Computed values

Task: estimate the r2SCAN+U+rVV10 shifted to the HSE06 gap result for MnRbIBr₂ in P2₁/m, No. 11.
Answer: n∞ 1.82, high-frequency dielectric constant 3.32, real part of the complex refractive index at 589 nm 1.87, birefringence in the long-wavelength limit 0.045, optical birefringence at 589 nm 0.053 and Abbe no. 26

Q: What does r2SCAN shifted to the HSE06 gap give for the barium palladium iridium oxide Ba₂PdIrO₆ in C2/m, No. 12?
A: The n∞ is 2.40, the high-frequency dielectric constant is 5.76, the real part of the complex refractive index at 589 nm is 2.66, the birefringence in the long-wavelength limit is 0.584, the optical birefringence at 589 nm is 0.987 and the direct absorption edge (α = 1 μm⁻¹) is 1.78 eV.

Q: What does r2SCAN shifted to the HSE06 gap give for Ba2NbO3N in Immm?
A: The n∞ is 2.42, the high-frequency dielectric constant is 5.88, the real part of the complex refractive index at 589 nm is 2.67, the birefringence in the long-wavelength limit is 0.473, the optical birefringence at 589 nm is 1.147 and the direct absorption edge (α = 1 μm⁻¹) is 1.29 eV.

Task: estimate the r2SCAN+rVV10 shifted to the HSE06 gap result for Rb2SeCl4 in I4/mmm.
Answer: n∞ 1.83, high-frequency dielectric constant 3.36, real part of the complex refractive index at 589 nm 1.89, birefringence in the long-wavelength limit 0.380, optical birefringence at 589 nm 0.443 and Abbe no. 18